Simulation summary

Mn2Co2AlIn3 (Fmmm, orthorhombic)
functional: PBEsol
remark: doubtful: it includes the strain energy of another functional's geometry
formation energy referenced to the P4/mmm phases of MnCoAl2 and MnCoIn2: 73.47 meV/atom